Calculated properties

We ran r2SCAN meta-GGA on ErFS (space group P4/nmm) and found that its rms displacement at 298 K (Er, c) is 0.073 Å, its rms displacement at 298 K (Er, perpendicular to c) is 0.066 Å, its rms displacement at 298 K (S, c) is 0.073 Å, its rms displacement at 298 K (S, perpendicular to c) is 0.070 Å, its rms displacement at 298 K (F, c) is 0.082 Å and its rms displacement at 298 K (F, perpendicular to c) is 0.088 Å. When K2Ag2GeS4 (space group Fddd) is calculated with r2SCAN meta-GGA, the rms displacement at 298 K (K, a) is 0.228 Å, the rms displacement at 298 K (K, b) is 0.185 Å, the rms displacement at 298 K (K, c) is 0.145 Å, the rms displacement at 298 K (Ag, a) is 0.131 Å, the rms displacement at 298 K (Ag, b) is 0.180 Å and the rms displacement at 298 K (Ag, c) is 0.220 Å. When AgF11NaZr2 (space group P-1) is calculated with r2SCAN meta-GGA, the rms displacement at 298 K (Zr, a) is 0.108 Å, the rms displacement at 298 K (Zr, b) is 0.108 Å, the rms displacement at 298 K (Zr, c) is 0.094 Å, the rms displacement at 298 K (F, a) is 0.171 Å, the rms displacement at 298 K (F, b) is 0.168 Å and the rms displacement at 298 K (F, c) is 0.154 Å. When CoMg6O8Zn (space group P4/mmm) is calculated with r2SCAN+U, the rms displacement at 298 K (Mg, c) is 0.064 Å, the rms displacement at 298 K (Mg, perpendicular to c) is 0.065 Å, the rms displacement at 298 K (Zn, c) is 0.068 Å, the rms displacement at 298 K (Zn, perpendicular to c) is 0.067 Å, the rms displacement at 298 K (Co, c) is 0.061 Å and the rms displacement at 298 K (Co, perpendicular to c) is 0.061 Å. We ran r2SCAN+U on CuMn2(PO4)3 (space group P-1) and found that its rms displacement at 298 K (Cu, a) is 0.072 Å, its rms displacement at 298 K (Cu, b) is 0.113 Å, its rms displacement at 298 K (Cu, c) is 0.094 Å, its rms displacement at 298 K (Mn, a) is 0.065 Å, its rms displacement at 298 K (Mn, b) is 0.071 Å and its rms displacement at 298 K (Mn, c) is 0.070 Å. When CaFeLaO6Ta (space group Pc) is calculated with r2SCAN+U, the rms displacement at 298 K (Ca, a) is 0.088 Å, the rms displacement at 298 K (Ca, b) is 0.085 Å, the rms displacement at 298 K (Ca, c) is 0.094 Å, the rms displacement at 298 K (La, a) is 0.079 Å, the rms displacement at 298 K (La, b) is 0.079 Å and the rms displacement at 298 K (La, c) is 0.078 Å. We ran r2SCAN meta-GGA on GeSi2Sn (space group I-42d) and found that its rms displacement at 298 K (Sn, c) is 0.088 Å, its rms displacement at 298 K (Sn, perpendicular to c) is 0.087 Å, its rms displacement at 298 K (Ge, c) is 0.083 Å, its rms displacement at 298 K (Ge, perpendicular to c) is 0.085 Å, its rms displacement at 298 K (Si, c) is 0.086 Å and its rms displacement at 298 K (Si, perpendicular to c) is 0.087 Å. We ran r2SCAN meta-GGA on Ba(N3)Cl (space group P21/m) and found that its rms displacement at 298 K (Cl, a) is 0.111 Å, its rms displacement at 298 K (Cl, b) is 0.127 Å and its rms displacement at 298 K (Cl, c) is 0.122 Å. When Tb3NS3 (space group Pnma) is calculated with r2SCAN meta-GGA, the rms displacement at 298 K (S, a) is 0.085 Å, the rms displacement at 298 K (S, b) is 0.083 Å and the rms displacement at 298 K (S, c) is 0.096 Å. When lithium orthoantimonate (space group P2/c) is calculated with r2SCAN meta-GGA, the rms displacement at 298 K (Li, a) is 0.121 Å, the rms displacement at 298 K (Li, b) is 0.118 Å, the rms displacement at 298 K (Li, c) is 0.122 Å, the rms displacement at 298 K (Sb, a) is 0.065 Å, the rms displacement at 298 K (Sb, b) is 0.060 Å and the rms displacement at 298 K (Sb, c) is 0.055 Å. We ran r2SCAN+rVV10 on In4MgSe8Sn (space group R3m) and found that its rms displacement at 298 K (Se, c) is 0.141 Å and its rms displacement at 298 K (Se, perpendicular to c) is 0.120 Å. When MgO4PdZn (space group Imma) is calculated with r2SCAN meta-GGA, the rms displacement at 298 K (Pd, a) is 0.056 Å, the rms displacement at 298 K (Pd, b) is 0.048 Å, the rms displacement at 298 K (Pd, c) is 0.054 Å, the rms displacement at 298 K (O, a) is 0.072 Å, the rms displacement at 298 K (O, b) is 0.066 Å and the rms displacement at 298 K (O, c) is 0.071 Å.